First-principles data

| Crystal | Space group | Functional | Result |
|---|---|---|---|
| Sr3AlSbO7 | I4mm | r2SCAN | enthalpy of formation -2.77 eV/atom |
| epsilon-Cu3Sb | Pmmn | r2SCAN | reflectivity (450 nm) 63 %; reflectivity (550 nm) 65 %; reflectivity (633 nm) 64 %; reflectivity (650 nm) 64 % |
| BiCuZrS4 | No. 74 | r2SCAN | calculated minimum direct band gap 0.62 eV; calculated SOC-corrected band gap 0.38 eV |
| Rb2TeS | No. 62 | r²SCAN+rVV10 | E above hull 2 meV/atom; atomization energy per atom 2.89 eV/atom; density 3.85 g/cm³; E_form (SOC) -1.075 eV/atom |
| Ti6V7 | No. 166 | r2SCAN | resistivity × MFP, worst axis 23.9 ×10⁻¹⁶ Ω m² |
| SrPdN | No. 131 | r2SCAN | Bader volume averaged over Sr sites 17.9 Å^3; Bader volume averaged over Pd sites 24.5 Å^3; Bader volume averaged over N sites 13.8 Å^3 |
| V5W4Mn | No. 123 | r2SCAN | net magnetization 0.020 T; spin polarization of the density of states at the Fermi level 2 % |
| Tl2TbBiSe4 | No. 10 | r²SCAN+rVV10 | density-of-states mass of conduction electrons 0.29 m_e; effective density of states at the conduction band edge at 300 K 3.9e+18 cm⁻³; energy separation between the two lowest conduction bands 0.44 eV; mh 0.36 m_e; hole DOS effective mass 0.37 m_e; effective DOS Nv (T = 300 K) 5.6e+18 cm⁻³ |
| MgRh2ZnGa2 | No. 164 | r2SCAN | mean atomic volume 14.4 Å3/atom |
| Sc8C3NSe3 | No. 166 | r2SCAN | density of electronic states at εF 0.34 per eV per atom |
| Ba3Pd2ThO9 | No. 164 | r²SCAN shifted to the HSE06 gap | static refractive index n(0) 2.66; high-frequency dielectric constant 7.09; RI at 589 nm 3.08; birefringence in the long-wavelength limit 0.010; birefringence (λ = 589 nm) 0.110; lowest photon energy with direct absorption coefficient α_dir ≥ 1 μm⁻¹ 1.83 eV |
| YRu4Si2 | P42/mnm | r2SCAN | imaginary part of the interband dielectric function at 3 eV 19; imaginary part of the interband dielectric function at 5 eV 7.2 |